DFT results

Task: estimate the DFT-r2SCAN result for Mg$_{4}$ZnSe$_{5}$ (No. 160).
Answer: a-axis lattice constant 4.162 Å, lattice parameter c 51.11 Å, density 3.622 g/cm³ and mean distance to the closest neighbouring atom 2.535 Å